First-principles data

Compound  Symmetry  Case  Method  IP [eV]
VCoNi2Si5  Imm2  (100) surface, 3.8 Å film  r2SCAN+rVV10  4.62
(11-20)-oriented Ti2Fe3Sb2 surface  R3m, no. 160  t_film = 4.2 Å  HSE06  4.39